Calculated properties

At the PBE level, Zn2SnGeO6 (R3) (-3% biaxial strain in the (10-10) plane) shows an energy relative to the unstrained cell of 19.88 meV/atom and a mean in-plane stress, positive in tension of -9.890 GPa.

According to PET-MAD-S 1.6 (machine-learned potential), monoclinic NbTaO5 (P2/m) ((001)-plane biaxial strain: -1.5%) has a volume of 13.7 Å³ per atom.

At the rev-vdW-DF2 level, an atomically thin sheet of V3SSe2Te3 (at the lattice parameters of Pt3SSe2Te3) shows a calculated band gap of 0.00 eV.

According to PBE, a sheet of Sc2SeTe2 (-2.4% uniaxial strain in its plane, at right angles to a shortest lattice vector) (remark: doubtful) has an electron effective mass of 0.50 electron masses.